Computed values

We ran HSE06 on r2SCAN geometries on a Zn atom (bonded to 3 O at 1.83 to 1.93 Å) in reduced-density amorphous InGaZnO4 (ρ = 5.24 g cm⁻³) (defect-free, quenched sample 6) (remark: such values missed their lab check; a learned potential made the glass) and found that its quadrupole coupling C_Q of ⁶⁷Zn is 53.9 MHz.